Calculated properties

r2SCAN run on ZnCa2P2 in No. 14 finished: elastic constant C46 = -0.8 GPa